Computed values

SiH3CH3 adsorbed on O-precovered (17.0 nm⁻²) Si-terminated Mo3Si(110), in-plane cell area 1.35 nm² / rev-vdW-DF2 (remark: the surface itself rearranges; the layer rearranges into a lower form than its reference; it may split as it lands; the layer has a lower arrangement that the search missed; the search may have missed a lower arrangement of the layer; may include a further rebuilding of the surface) / net atoms-in-molecules (AIM) charge of the adsorbate: 0.10 e / Δφ on adsorption: -1.20 eV / ω_max of the adsorbate (harmonic): 3053 cm^-1
MeOH adsorbed on GaN(0001), with three F for every four top Ga atoms, adsorbed as the whole molecule, 0.95 per square nanometre / r2SCAN+rVV10 (remark: the slab has an unscreened polarization field; a bond of the surface opens) / net QTAIM charge of the adsorbate: 0.12 e / vacuum-level change caused by the adsorbate: -0.26 eV
Ir(hfac)(CO)2 adsorbed on Ir(111) precovered with 1.2 hfac per nm², 1.61 nm² cell, hfac: hexafluoroacetylacetonate / rev-vdW-DF2 / net atoms-in-molecules (AIM) charge of the adsorbate: -0.22 e / Δφ on adsorption: -0.27 eV / ω_max of the adsorbate (harmonic): 3156 cm^-1
CCHCHCHCCHCHC adsorbed on Rh(111) with an O precoverage of 6.0 nm⁻², in-plane cell area 1.01 nm² / rev-vdW-DF2 (remark: the layer rearranges into a higher form than its reference, and a lower one may exist) / net atoms-in-molecules (AIM) charge of the adsorbate: -0.48 e
SiH(NMe2)3 adsorbed on fluorinated anatase TiO2(101), with 5.2 terminal F and 5.2 bridging F per nm², adsorbed as the whole molecule, 0.86 per square nanometre / r2SCAN+rVV10 (remark: the gap nearly closes, so it's sensitive to the cell and method; at best metastable, as a reacted form is lower in r2SCAN+rVV10) / net QTAIM charge of the adsorbate: 0.61 e / vacuum-level change caused by the adsorbate: -2.24 eV / unsigned net spin moment of the adsorbate by Hirshfeld population analysis: 0.57 Bohr magnetons
Mo(acac)3 adsorbed on Mo(110) precovered with 8.0 CO per nm², 1.75 nm² cell, acac: acetylacetonate / rev-vdW-DF2 / net atoms-in-molecules (AIM) charge of the adsorbate: -0.69 e / Δφ on adsorption: -1.71 eV / ω_max of the adsorbate (harmonic): 3123 cm^-1
AlCl3 adsorbed on Al/Ni-terminated NiAl(110) precovered with 2.4 dmap per nm², 1.64 nm² cell, dmap: 1-dimethylamino-2-propoxide / rev-vdW-DF2 (remark: the layer has a lower arrangement that the search missed) / net atoms-in-molecules (AIM) charge of the adsorbate: -0.27 e / Δφ on adsorption: 0.16 eV / ω_max of the adsorbate (harmonic): 402 cm^-1
SiH2I2 adsorbed on Cl-precovered (7.8 nm⁻²) Si-terminated NiSi2(111), in-plane cell area 1.15 nm² / rev-vdW-DF2 / net atoms-in-molecules (AIM) charge of the adsorbate: 0.04 e / Δφ on adsorption: -0.05 eV / ω_max of the adsorbate (harmonic): 2196 cm^-1
SiH2CH3 adsorbed on the CH3O-precovered Si-terminated NbSi2(10-12) surface (7.8 CH3O/nm²), in-plane cell area 1.53 nm² / rev-vdW-DF2 (remark: the surface itself rearranges; an adsorbed state may be short-lived) / net atoms-in-molecules (AIM) charge of the adsorbate: -0.44 e / Δφ on adsorption: 0.06 eV / ω_max of the adsorbate (harmonic): 3076 cm^-1
O3 adsorbed on Ru(10-15) precovered with 1.8 PhEt per nm², 1.69 nm² cell, PhEt: ethylbenzene / rev-vdW-DF2 (remark: includes a transfer of charge that depends on the cell, and is probably overstated; an adsorbed state may be short-lived; only a state on top of the layer, and a chemisorbed one may have been missed; it may split as it lands) / net atoms-in-molecules (AIM) charge of the adsorbate: -0.59 e / Δφ on adsorption: 0.83 eV / ω_max of the adsorbate (harmonic): 1005 cm^-1
CH(SiH2)CHCHCHCH ring adsorbed on Si/Ti-terminated Ti5Si3(0001) / rev-vdW-DF2 (remark: the program warned about an electronic state; some starts fell apart, so it may be short-lived) / net atoms-in-molecules (AIM) charge of the adsorbate: -0.71 e / adsorption-induced work function change at a coverage of one adsorbate per 1.44 nm²: -0.40 eV / ω_max of the adsorbate (harmonic): 3135 cm^-1
SiH4 adsorbed on Si-terminated PtSi(011) (axes b < a < c) precovered with 3.8 CH3 per nm², in-plane cell area 1.58 nm² / rev-vdW-DF2 / net atoms-in-molecules (AIM) charge of the adsorbate: -0.03 e / Δφ on adsorption: 0.06 eV / ω_max of the adsorbate (harmonic): 2174 cm^-1
atomic Si adsorbed on Ru/Si-terminated CsCl-type RuSi(110) precovered with 6.2 P per nm², 0.97 nm² cell / rev-vdW-DF2 / net atoms-in-molecules (AIM) charge of the adsorbate: 0.37 e / Δφ on adsorption: -0.03 eV / ω_max of the adsorbate (harmonic): 295 cm^-1
SiHI2 adsorbed on Ni-terminated δ-Ni2Si(100) (axes b < a < c) precovered with 5.7 I per nm², 1.05 nm² cell / rev-vdW-DF2 / net atoms-in-molecules (AIM) charge of the adsorbate: 0.00 e / Δφ on adsorption: 0.11 eV / ω_max of the adsorbate (harmonic): 2123 cm^-1
BCl3 on F-terminated Si(111), all top-layer Si dangling bonds capped by F, adsorbed as the whole molecule, 0.87 per square nanometre / r2SCAN+rVV10 (remark: an idealized termination; at best metastable, as a reacted form is lower in r2SCAN+rVV10) / net QTAIM charge of the adsorbate: 0.02 e / vacuum-level change caused by the adsorbate: -0.01 eV
Ge(100)-(2×1) with one Cl on each dimer atom and adsorbed HCOOH, adsorbed as the whole molecule, 0.78 per square nanometre / r2SCAN+rVV10 / net QTAIM charge of the adsorbate: -0.03 e / vacuum-level change caused by the adsorbate: -0.33 eV
Al(CH3)2Cl adsorbed on Al-terminated θ-CuAl2(001) precovered with 1.1 iPr-amd per nm², 1.83 nm² cell, iPr-amd: N,N'-diisopropylacetamidinate / rev-vdW-DF2 / net atoms-in-molecules (AIM) charge of the adsorbate: -0.50 e / Δφ on adsorption: 0.20 eV / ω_max of the adsorbate (harmonic): 3036 cm^-1
cyclo[CH(SiI2)CHCHCHCH](ads) on Mo5Si3(110), Si-terminated / rev-vdW-DF2 (remark: some starts fell apart, so it may be short-lived) / net atoms-in-molecules (AIM) charge of the adsorbate: -1.38 e / adsorption-induced work function change at a coverage of one adsorbate per 1.01 nm²: -0.31 eV / ω_max of the adsorbate (harmonic): 3109 cm^-1
SiH2CH3 adsorbed on (112)-oriented, Si-terminated tetragonal WSi2 after prior adsorption of 6.4 Br atoms/nm², in-plane cell area 1.24 nm² / rev-vdW-DF2 (remark: the surface itself rearranges; the layer has a lower arrangement that the search missed) / net atoms-in-molecules (AIM) charge of the adsorbate: -0.22 e / Δφ on adsorption: -0.23 eV / ω_max of the adsorbate (harmonic): 3061 cm^-1